[LDA] GdGa2 (P6/mmm): density of states within about 0.2 eV of the Fermi level = 0.519 states/eV per atom, mean Fermi velocity = 4.701 10⁵ m/s, spin polarisation near the Fermi level = -24.25 %, largest spin moment on one atom = 6.966 μB
[HSE06] CuFeO (P4/nmm) (remark: not the ground state): density of states within about 0.2 eV of the Fermi level = 0.252 states/eV per atom, spin polarisation near the Fermi level = -42.01 %, largest spin moment on one atom = 3.709 μB
[AM05] AgNiF₂ (112̄0) (R3̄m), 4.4 Å slab (remark: doubtful): density of states within about 0.2 eV of the Fermi level = 0.440 states/eV per atom, spin polarisation near the Fermi level = -85.83 %
[vdW-DF3-opt2] LaAgCuGe2 (I-4m2), (100) surface, 6.4 Å film (remark: doubtful): density of states within about 0.2 eV of the Fermi level = 0.540 states/eV per atom
[vdW-DF2] Ni₂PdCo₃ (P6̄m2): density of states within about 0.2 eV of the Fermi level = 1.113 states/eV per atom, spin polarisation near the Fermi level = -71.79 %, largest spin moment on one atom = 1.704 μB
[PBEsol] Ti2Mo3 (R-3m), (11-20) surface, 11.0 Å film: density of states within about 0.2 eV of the Fermi level = 1.039 states/eV per atom
[PBEsol] MnP-type FeAs (Pnma) (remark: not the ground state): density of states within about 0.2 eV of the Fermi level = 0.748 states/eV per atom, spin polarisation near the Fermi level = -64.16 %, largest spin moment on one atom = 0.511 μB; vs measured: ordered moment = 0.5 μB (MnP type, for Fe, double-helical magnetic order)
[HSE06] ZnRh₅Mo₄ (110) (P4/mmm), 5.8 Å slab: density of states within about 0.2 eV of the Fermi level = 0.719 states/eV per atom
[r²SCAN-L] SnWS₂Se₂ (Cm), ultrathin sheet, 3 layers thick: density of states within about 0.2 eV of the Fermi level = 0.326 states/eV per atom
[N12] La2PtCuGe4 (Amm2), (010) surface, 4.3 Å film: density of states within about 0.2 eV of the Fermi level = 0.551 states/eV per atom
[HSE06] CaPt2 (P63/mmc), (10-10) surface, 9.3 Å film: density of states within about 0.2 eV of the Fermi level = 0.536 states/eV per atom
[r²SCAN] NiPt₅GeSi₂ (100) (I4̄m2), 5.8 Å slab (remark: doubtful: the cell's symmetry or starting geometry may have kept it from a lower structure): density of states within about 0.2 eV of the Fermi level = 0.372 states/eV per atom